We ran r²SCAN+rVV10 on the reaction Al-O + HF → Al-F + H-O of one molecule with one Al-O bond in MgAl2O4 in non-crystalline form (typical 1.74 Å Al–O bond, attacked Al bonded to 4 O, leaving O to 2 Al and 1 Mg at angles 94°, 122° to the bond, without the molecule) (remark: a learned potential made the glass) and found that its Bader charge of the attacked Al is 2.48 e and its Bader charge of the leaving O is -1.65 e.